First-principles data

CH3O adsorbed on Mo(110) precovered with 10.7 F per nm², 1.12 nm² cell | rev-vdW-DF2 (remark: the layer has a lower arrangement that the search missed) | shortest bond from adsorbate O to surface Mo: 2.08 Å | longest C-H bond length within the adsorbate: 1.10 Å | C-O bond length within the adsorbate: 1.46 Å